Compound	Symmetry	Theory	Largest longitudinal e [C/m²]	Largest longitudinal d [pC/N]	Largest shear d [pC/N]	Size of hydrostatic d [pC/N]	Largest longitudinal g [mV m/N]	Largest thickness coupling k2 [%]
NiMgF₄	I4₁md, no. 109	r2SCAN+U and HSE06	0.00	0.0	0.2	0.1	1.0	0.0